DFT results

Q: What does DFT-HSE06 give for a (11-20) slab of ordered Cs0.5K0.5CdP [P-3m1, no. 164] (4.4 Å thin film)?
A: The ionization energy is 2.59 eV.